First-principles data

η-manganese(II) nitride (#139) / r²SCAN / cell length a: 2.962 Å / c lattice constant: 12.05 Å / density ρ: 6.056 g/cm3 / avg. NN distance rNN: 1.994 Å / minimum first-shell distance around N: 1.932 Å / distance from nitrogen to the furthest atom in its first coordination sphere: 2.096 Å; vs observed: a = 2.977, c = 12.265 Å (powder, XRD Rietveld refinement)
HfZr2 (#191) / r²SCAN / cell length a: 5.009 Å / c lattice constant: 3.127 Å / density ρ: 8.822 g/cm3 / avg. NN distance rNN: 2.970 Å
In2Ga3P4Sb (R3m) / r²SCAN / cell length a: 4.082 Å / c lattice constant: 50.14 Å / density ρ: 4.712 g/cm3 / avg. NN distance rNN: 2.440 Å / minimum first-shell distance around In: 2.524 Å / distance from indium to the furthest atom in its first coordination sphere: 2.562 Å
Zr6Cr3Ir2Pt (#65) / r²SCAN / cell length a: 4.658 Å / lattice parameter b: 13.97 Å / c lattice constant: 6.532 Å / density ρ: 10.02 g/cm3 / avg. NN distance rNN: 2.829 Å